Computed values

LiInRuH6 [P312]; DFT (LDA); elastic stiffness coefficient c44: 2.17 GPa